{"compound": "Ga2S2Se3Zn2", "space_group": "P-3m1", "method": "SCAN+rVV10", "hole mass (harmonic mean over directions) [m_e]": 0.499}
{"compound": "HfO5W", "space_group": "C2/m", "method": "PBEsol", "hole mass (harmonic mean over directions) [m_e]": 2.210}
{"compound": "HgSeTe2Zn2", "space_group": "P3m1", "method": "TASK", "hole mass (harmonic mean over directions) [m_e]": 0.237}
{"compound": "CdGaGeInN4", "space_group": "I-4", "system": "uniaxial [100] strain of -3%", "method": "MS0", "hole mass (harmonic mean over directions) [m_e]": 0.319, "energy relative to the unstrained cell [meV/atom]": 5.024, "uniaxial stress, positive in tension [GPa]": -3.923}